First-principles data

| Compound | Space group | System | Functional | Remark | Result |
|---|---|---|---|---|---|
| Si(100)-(2×1) slab fully Cl-capped at the dimers, one Cl per dimer atom | - | etch step (*Si)SiCl3 → *SiCl + SiCl2(g) (SiCl2 leaving; once the site has reacted with 2 HCl), A = 1.18 nm² per surface cell | r²SCAN+rVV10 | this method missed its lab check on desorption; includes the strain of a crowded layer | reaction energy (to the separated products) 1.40 eV; desorption energy of the gaseous product 0.39 eV |
| bulk solid phase of LaF$_3$ | P-3c1 | etch reaction LaF3(s) + C2H6(g) → LaF2(C2H5)(g) + HF(g) | r²SCAN+rVV10 | - | overall reaction energy per atom removed 7.35 eV |
| 2D GeSe (monolayer, SnS prototype) | - | uniaxial strain ε = +4% (armchair), other in-plane axis fixed, optimized from a polar initial guess | PBEsol with spin-orbit coupling | not checked against measurements | valence band maximum relative to the vacuum above (at 0.79 of the way from Γ to X) -4.521 eV; conduction band minimum relative to the vacuum above (at 0.80 of the way from Γ to Y) -3.538 eV |
| hydrogenated silicon-rich silicon nitride (SRN, a-SiN:H, H atomic fraction 13%) represented by Si$_{52}$N$_{56}$H$_{16}$ | - | reaction Si-N + NH3 → Si-NH2 + H-N of one molecule with one Si-N bond, at one 1.75 Å bond picked for a low transition state, with the attacked Si bonded to 3 N and 1 Si, and the leaving N to 1 H and 2 Si at angles of 109° and 123° to the bond, at the transition state | r²SCAN+rVV10 | the glass is a bond-switching model; the attacked bond doesn't fully break | imaginary wavenumber with the rest of the glass held still 1256 cm-1; distance from the attacked Si to the leaving N 2.03 Å; distance from the attacked Si to the molecule's N 1.86 Å; distance from the molecule's N to the transferred H 1.36 Å; distance from the leaving N to the transferred H 1.24 Å |
| methyl-terminated amorphous SiO$_2$ with residual OH (2.8 Si-CH$_3$ and 1.4 OH per nm²), a model of SiOCH | - | tricarbonyl(1,3-cyclohexadiene)ruthenium adsorbed on a full inhibitor layer of bis(dimethylamino)dimethylsilane (bound by SiMe2(NMe2)2 + H* → SiC4H12N* + C2H7N; 0.7 per nm²), 1.45 nm² slab cell, gas phase at 10 Pa | transition-state theory on optB88-vdW//r²SCAN+rVV10 | not checked against measurements; one patch of a glass that a learned potential made; the slab may have a lower form; with estimated vibrations | log10 of the equilibrium fractional coverage by the intact molecule, ignoring reactions (250 °C) -7.0 |
| monoclinic HfO$_2$ | - | interstitial Ta atom, q = -2, S = 1/2, approximately C1 symmetry | PBEsol on HSE06 geometries | this charge is never the stable one | net spin on all the Hf atoms 0.25 electrons; net spin on all the O atoms 0.33 electrons; net spin on all the Ta atoms 0.42 electrons |
| W native oxide, modeled as a-WO$_3$ with 4.1 OH/nm² | - | reaction Hacac → acac* + H* (by O-H scission; Hacac = acetylacetone (enol)), 1.46 nm² slab cell, gas phase at 10 Pa | transition-state theory on rev-vdW-DF2//r²SCAN+rVV10 | this method missed its lab check on sticking probabilities; from a constrained structure, not a true saddle; one patch of a glass that a learned potential made; with estimated vibrations | Arrhenius activation energy of the reaction from the adsorbed state (250 °C) 0.62 eV; log10 of the rate constant of the reaction from the adsorbed state in s⁻¹ (250 °C) 7.0; log10 of the reverse rate constant in s⁻¹ (250 °C) 5.3; log10 of the forward rate per site in s⁻¹, ignoring the reverse reaction (250 °C) 0.1 |
| amorphous InGaZnO4 (cooled at 270 K/ps) | - | O atom (bonded to 2 In, 1 Ga and 1 Zn at 1.90 to 2.28 Å), defect-free, quenched sample 7 | r2SCAN | such values missed their lab check; a learned potential made the glass; the sign means little, as η is near 1 | quadrupole coupling C_Q of ¹⁷O 1.98 MHz; field-gradient asymmetry η 0.90 |
| decomposition of CHCCH* into CHCC* and H* over the Mo/Si-terminated (110) facet of MoSi$_2$ in its tetragonal phase | - | - | r²SCAN+rVV10//rev-vdW-DF2 | the same calculation in rev-vdW-DF2 missed its lab check; a much lower path may exist | activation barrier from the adsorbed reactant 1.68 eV |
| gaseous FeCl2(CO)3 | - | name: tricarbonyldichloroiron | ωB97M-V//ωB97X-D3(BJ) | not checked against measurements; a ground state's spin is unsure | vertical ionization energy 9.21 eV; adiabatic ionization energy 8.87 eV; vertical electron affinity 1.45 eV |
| clean (111) surface of copper | - | reaction AlMe2(OiPr) → AlMe(OiPr)* + Me* (AlMe2(OiPr) = isopropoxodimethylaluminium) at a full inhibitor layer of butanethiol (bound by BuSH → C4H9S* + ½ H2; 6.1 per nm²), slab cell with a surface area of 1.48 nm² | r²SCAN+rVV10 | not checked against measurements; from a constrained structure, not a true saddle; the inhibitors move aside, over an unknown barrier | transition-state energy (relative to the separated reactants) 4.28 eV; activation barrier (from the adsorbed state) 4.66 eV; shift of the transition-state energy by the inhibitor (inhibited less uninhibited surface, each at its best site) 5.52 eV |
| Al$_3$Zr$_4$ | No. 191 | Al substituting for Zr and paired with an Zr self-interstitial, lowest-energy configuration found | PBEsol + dilute-defect thermodynamics with r²SCAN vibrations | not checked against measurements | log10 of the equilibrium concentration per lattice site at 400 °C (stoichiometric crystal) -28.3; log10 of the equilibrium concentration per lattice site at 400 °C (0.2 at.% excess Al) -24.4; log10 of the equilibrium concentration per lattice site at 400 °C (0.2 at.% excess Zr) -32.3 |
| bare W(110) | - | reaction HfCp(NMe2)3 → C11H22HfN3* + H* (by C-H scission; HfCp(NMe2)3 = (cyclopentadienyl)tris(dimethylamido)hafnium) at a full inhibitor layer of trimethoxy(propyl)silane (bound by Si(nPr)(OMe)3 → SiC5H13O2* + CH2O* + ½ H2; 2.0 per nm²), 1.48 nm² cell, gas at 10 Pa | transition-state theory on r²SCAN+rVV10 | not checked against measurements; the inhibitors move aside, over an unknown barrier; with estimated vibrations | Arrhenius activation energy of the reaction from the adsorbed state (250 °C) 1.48 eV; log10 of the prefactor of the reaction from the adsorbed state in s⁻¹ (250 °C) 8.2; log10 of the rate constant of the reaction from the adsorbed state in s⁻¹ (250 °C) -6.0; log10 of the reaction probability per collision (250 °C) -17.4 |
| clean Ge(001)-(2×1) surface | - | neutral Sb atom on Ge's site, lateral cell area of 1.28 nm² | r²SCAN+rVV10 | - | mean length of the Sb atom's bonds to the host (in the sixth atomic layer) 2.63 Å; mean length of the Sb atom's bonds to the host (in the ninth atomic layer) 2.62 Å |
| α-In2Se3-type monolayer of Ga2Se3 in its polar form | - | the polar form is taken with its fourfold metal below and sixfold above, in an applied vertical field D/ε0, positive upward, atoms held fixed | LDA | not checked against measurements | out-of-plane electronic polarizability per area over ε0 (slope of the potential step against the field) 8.17 Å |
| SiHMe3 adsorbed on bare β-Ga2O3(010) | - | 0.73 intact molecules per nm² | r²SCAN+rVV10 | the surface is metastable, as it has a lower form; at best metastable, as a reacted form is lower in r2SCAN+rVV10 | deformation energy of the surface 0.18 eV; deformation energy of the adsorbate 0.16 eV; interaction energy of the deformed adsorbate and surface -1.51 eV; nonlocal dispersion term of the adsorption energy -0.34 eV |